DFT results

Formula & System & Theory & Remark & ETS(covered) − ETS(clean), both relative to the gas phase [eV] \\
\hline
MoF5* → MoF4* + F* on Mo(110) precovered with 10.7 CO/nm² & 1.12 nm² cell & r2SCAN+rVV10//rev-vdW-DF2 & the same calculation in rev-vdW-DF2 missed its lab check on clean surfaces' barriers; it binds differently on the clean surface & 3.04 \\
the reaction SiCl* → Cl* + Si* on Ni-terminated δ-Ni2Si(100) (axes b < a < c) precovered with 3.8 SiCl per nm² & 1.05 nm² cell & r2SCAN+rVV10//rev-vdW-DF2 & the same calculation in rev-vdW-DF2 missed its lab check on clean surfaces' barriers; the clean surface's value is doubtful & 0.05 \\
reaction Rh(Me-amd)(CO)2* → Rh(CO)2* + Me-amd* on Rh(111) precovered with 10.2 Si per nm² & 1.57 nm² cell, Me-amd: N,N'-dimethylacetamidinate & r2SCAN+rVV10//rev-vdW-DF2 & the same calculation in rev-vdW-DF2 missed its lab check on clean surfaces' barriers; the surface itself rearranges; the slab's lower magnetic state isn't used; it binds differently on the clean surface & -0.09 \\
surface reaction H2O* → OH* + H* on the (0001) face of ruthenium at an initial methylcyclopentadienyl (MeCp) coverage of 1.9 nm⁻² & 1.59 nm² cell & r2SCAN+rVV10//rev-vdW-DF2 & the same calculation in rev-vdW-DF2 missed its lab check on clean surfaces' barriers; the clean surface's cell may differ in width & -0.09 \\